HSEsol run on rhombohedral V₃Mo₃Sn₂ [R32, #155], 1/1 SL finished: calculated band gap = 0.0 eV
HSE06 run on cubic TiNbCo₄ [F4̄3m, #216], 1/1 SL (remark: doubtful) finished: calculated band gap = 0.0 eV
PBEsol run on tetragonal LaAg₂AlIn [P4/mmm, #123], 2/2 SL finished: calculated band gap = 0.0 eV
HSE06 run on Co4Fe [R-3m] finished: calculated band gap = 0.0 eV